Computed values

According to DFT-HSE06, the VNb2TaO8(010) surface [Imm2] (d_slab = 10.2 Å) (remark: not the ground state) has a calculated E_gap of 0.00 eV.

According to vdW-DF3-opt2, the InGa4Bi(11-20) surface [P6/mmm] (d_slab = 7.1 Å) (remark: doubtful) has a DOS near EF (about ±0.2 eV) of 0.408 states/eV per atom.

Experimentally, In0.5Ga0.5Sb (alloy, F-43m) has a band gap of 0.43 eV. At the DFT-HSE06 level, ordered In0.5Ga0.5Sb [P3m1] shows a calculated E_gap of 0.00 eV.

According to rVV10, the (10-10) surface of NaYTl2Cl6 [R-3] (8.7 Å film) has a calculated E_gap of 3.62 eV.

At the DFT-r2SCAN level, Al_Ga in Y2Ir3GaSi4 [P-4m2] (substituted fraction x = 1/4) shows an a of 4.081 Å, a lattice constant c of 10.11 Å, an average distance from the dopant site to its 4 nearest neighbors of 2.531 Å and a relative change in volume per atom of 0.040 %.

At the DFT-r2SCAN level, neutral Mn_Pd (site 3 of 4) in Nb2MnPd9 [P4/mmm] (24-atom cell, chemical potentials of the pure elements) shows a formation energy of 0.46 eV.

At the DFT-PBEsol level, a (100)-oriented slab of Fe2Pd3Ni (film thickness ca. 12 Å, Miller indices {112} in the underlying tetragonal lattice, Mn substitution at the outermost Fe positions) shows a total magnetic moment per atom of 1.41 Bohr magnetons per atom.

At the LAK level, LiRuO2 [Pnnm] shows a DOS near EF (about ±0.4 eV) of 0.433 states/eV per atom.

At the DFT-PBEsol level, Re_Fe in FeSi (iron monosilicide) [Pm-3m] (substituted fraction x = 1/16) shows a ΔE_sub of 1.27 eV.

At the rev-vdW-DF2 level, a (110) film of Y2PtIn (about 10 Å thick (on the ordered crystal's own axes)) shows a DOS near EF (about ±0.2 eV) of 0.677 states/eV per atom.

At the DFT-PBEsol level, the Sc3PtZn3Si2(10-10) surface [P-62m] (d_slab = 5.6 Å) shows a workfunction of 3.56 eV.

Experimentally, SrAg2GeS4 (tetragonal) has a band gap of 1.73 eV. According to HSEsol, SrAg2GeS4 [I222] has a calculated E_gap of 1.33 eV.

According to DFT-PBEsol, K2MgZrSe2S2 [P2/m] has an incompressibility of 45 GPa.

At the DFT (LDA) level, the (010) surface of AgSbSe [Pnma] (8.6 Å film) (remark: doubtful: it includes the strain energy of another functional's geometry) shows a surface energy per unit area of 0.46 J/m².

At the DFT-PBEsol level, the Rb2AgNbSe4(100) surface [Fddd] (d_slab = 7.5 Å) shows a workfunction of 3.91 eV.

According to PET-OMat-S (machine-learned potential), neutral V_Ga (site 1 of 2) in InGa4Te7 [Pmn21] (24-atom cell, chemical potentials of the pure elements) has a formation energy of 1.69 eV.

According to DFT-PBEsol, the CaLaCuTe3(110) surface [P21/m] (d_slab = 7.7 Å) has an ionization potential (IP) of 4.37 eV.

According to PET-OMat-S (machine-learned potential), a neutral Ga vacancy in Pt4Ni3Ga [C2/m] (32-atom cell, from the pure elements) has a formation energy of 2.50 eV.

At the r²SCAN+rVV10 level, Fe_Si in CuSiO3 (copper metasilicate) [Pmma] (substituted fraction x = 1/6) (remark: not the ground state) shows a total magnetic moment per cell of 10 μB and a max. atomic spin moment ms of 3.802 μB.

According to HISS+SOC, the InGa2P3(100) surface [C2] (d_slab = 5.9 Å) (remark: doubtful: it includes the strain energy of another functional's geometry) has a surface energy per unit area of 0.93 J/m².

At the PBEsol+DMFT level, As_Ir in A15 Nb3Ir (substituted fraction x = 1/8) shows a highest long-lived on-site d-electron moment in the paramagnetic (PM) phase of 0.085 μB and a largest instantaneous d-shell magnetic moment of 1.729 μB.

At the r²SCAN+SOC level, La2PtGa [P21/m] (remark: doubtful: it includes the strain energy of another functional's geometry) shows a heat of formation of -0.92 eV/atom.

According to MACE-MPA-0 (machine-learned potential), neutral Rh_Ca (site 2 of 2) in Ca3CuRhO6 [C2/c] (44-atom cell, chemical potentials of the pure elements) has a formation energy of 5.95 eV.

At the BEEF-vdW level, β-nickel pyrophosphate (remark: not the ground state) shows a max. atomic spin moment ms of 1.658 μB.